Computed values

Compound	Case	Theory	Remark	Result
amorphous Ga-Zn oxide (Ga:Zn = 2:1)	O atom (bonded to 2 Ga and 1 Zn; 1.87 Å from the defect) at interstitial H (charge -1; as a hydroxyl; nearest metals Ga at 2.4 Å, Zn at 2.5 Å, Zn at 2.6 Å, Zn at 2.6 Å and Ga at 2.7 Å)	LAK on r2SCAN geometries	such values missed their lab check; a learned potential made the glass; metals trap two of the electrons; includes a lasting rearrangement of the glass	quadrupole coupling C_Q of ¹⁷O 4.82 MHz
non-crystalline In–Ga–Zn oxide with [In]:[Ga]:[Zn] = 2:3:1	O atom (bonded to 1 In and 2 Ga; 3.55 Å from the defect) at an O vacancy (charge 0; the missing O was bonded to 1 In and 2 Ga; nearest metals Ga at 1.6 Å, In at 1.7 Å, Ga at 2.2 Å, Zn at 2.9 Å and In at 3.1 Å)	HSE06 on r2SCAN geometries	such values missed their lab check; a learned potential made the glass	quadrupole coupling C_Q of ¹⁷O 5.57 MHz
amorphous In-Ga oxide (In:Ga = 1:2)	O atom (neighbours Ga at 1.94 Å (which has 5 O), In at 2.20 Å (6 O), In at 2.22 Å (5 O), In at 2.46 Å (5 O); 1.55 Å from the defect) at an O vacancy (charge 0; the missing O was bonded to 2 In and 1 Ga; nearest metals Ga at 1.6 Å, In at 1.7 Å, In at 2.7 Å, In at 2.9 Å and Ga at 3.4 Å)	HSE06 on r2SCAN geometries	such values missed their lab check; a learned potential made the glass	quadrupole coupling C_Q of ¹⁷O -2.30 MHz; field-gradient asymmetry η 0.22
non-crystalline In–Ga–Zn oxide with [In]:[Ga]:[Zn] = 2:1:3	O atom (bonded to 2 Ga and 1 Zn; to 1 In, 2 Ga and 1 Zn without the defect; 3.91 Å from the defect) at interstitial H (charge -1; as a hydroxyl; nearest metals Zn at 2.6 Å, Zn at 2.6 Å, In at 2.6 Å, In at 2.8 Å and In at 2.8 Å)	LAK on r2SCAN geometries	such values missed their lab check; a learned potential made the glass; it may ionize in a larger cell; metals trap two of the electrons, and in HSE06 such forms are almost never as stable as charge +1; includes a lasting rearrangement of the glass	quadrupole coupling C_Q of ¹⁷O 3.93 MHz
amorphous InGaZnO4 of low density (5.24 g/cm³)	O atom (bonded to 1 In, 1 Ga and 2 Zn; 3.83 Å from the defect) at interstitial H (charge +1; as a hydroxyl; nearest metals Zn at 2.5 Å, In at 2.7 Å, Zn at 3.0 Å, Zn at 3.1 Å and Ga at 3.4 Å)	HSE06 on r2SCAN geometries	such values missed their lab check; a learned potential made the glass; includes a lasting rearrangement of the glass	quadrupole coupling C_Q of ¹⁷O -1.25 MHz
amorphous In-Ga oxide (In:Ga = 2:1)	O atom (bonded to 3 In and 1 Ga; 3.92 Å from the defect) at interstitial H (charge +1; as a hydroxyl; nearest metals In at 2.6 Å, In at 2.8 Å, In at 2.8 Å, Ga at 3.3 Å and In at 3.6 Å)	r2SCAN meta-GGA	such values missed their lab check; a learned potential made the glass	quadrupole coupling C_Q of ¹⁷O -3.75 MHz; field-gradient asymmetry η 0.20
amorphous Ga-Zn-O with Ga:Zn = 1:1	O atom (bonded to 3 Ga and 1 Zn at 1.90 to 2.33 Å), undefected host, quenched structure no. 8	r2SCAN meta-GGA	such values missed their lab check; a learned potential made the glass	quadrupole coupling C_Q of ¹⁷O -2.93 MHz; field-gradient asymmetry η 0.65
non-crystalline In–Ga–Zn oxide with [In]:[Ga]:[Zn] = 1:3:6	O atom (bonded to 3 Zn; 3.63 Å from the defect) at an O vacancy (charge +2; the missing O was bonded to 2 Ga and 1 Zn; nearest metals Ga at 1.6 Å, Ga at 2.0 Å, Zn at 2.4 Å, Ga at 3.3 Å and Zn at 3.3 Å)	HSE06 on r2SCAN geometries	such values missed their lab check; a learned potential made the glass; includes a lasting rearrangement of the glass	quadrupole coupling C_Q of ¹⁷O 3.75 MHz
amorphous In-Ga-O with In:Ga = 1:5	O atom (bonded to 3 Ga; 2.51 Å from the defect) at an O vacancy holding two H (charge 0; as two H on metals; the missing O was bonded to 1 In and 2 Ga; nearest metals Ga at 1.6 Å, Ga at 2.1 Å, In at 2.4 Å, Ga at 3.2 Å and Ga at 3.6 Å)	r2SCAN meta-GGA	such values missed their lab check; a learned potential made the glass	quadrupole coupling C_Q of ¹⁷O 4.05 MHz; field-gradient asymmetry η 0.52
amorphous In-Zn-O with In:Zn = 2:1	O atom (bonded to 2 In and 2 Zn at 1.95 to 2.18 Å), undefected host, quenched structure no. 7	r2SCAN meta-GGA	such values missed their lab check; a learned potential made the glass	quadrupole coupling C_Q of ¹⁷O 3.03 MHz; field-gradient asymmetry η 0.27
amorphous Ga-Zn-O with Ga:Zn = 5:1	O atom (bonded to 2 Ga and 1 Zn; 3.60 Å from the defect) at interstitial H (charge +1; as a hydroxyl; nearest metals Ga at 2.4 Å, Ga at 2.5 Å, Ga at 2.9 Å, Ga at 3.0 Å and Ga at 3.0 Å)	HSE06 on r2SCAN geometries	such values missed their lab check; a learned potential made the glass	quadrupole coupling C_Q of ¹⁷O 5.00 MHz
non-crystalline In–Ga–Zn oxide with [In]:[Ga]:[Zn] = 1:4:1	O atom (of a hydroxyl; neighbours Ga at 1.87 Å (which has 5 O), Ga at 1.98 Å (5 O); H at 0.964 Å; 0.96 Å from the defect) at interstitial H (charge +1; as a hydroxyl; nearest metals Ga at 2.5 Å, Ga at 2.5 Å, Ga at 2.8 Å, Ga at 2.8 Å and In at 3.0 Å)	r2SCAN meta-GGA	such values missed their lab check; a learned potential made the glass	quadrupole coupling C_Q of ¹⁷O -6.95 MHz; field-gradient asymmetry η 0.47